Computed values

crystal & space group & case & theory & result \\
\hline
Cs2Co3S4 & C2/m, No. 12 & - & r2SCANh & calculated largest energy gap near the Fermi level 1.662 eV; calculated HOMO-LUMO gap 1.662 eV; largest local magnetic moment (spin contribution) 2.580 μB \\
Cs3RbAg2Bi2 & Pm, No. 6 & neutral Ar interstitial defect (Ar_i), periodic cell with 32 atoms & HSE12 & calculated largest energy gap near the Fermi level 1.499 eV; calculated HOMO-LUMO gap 1.499 eV \\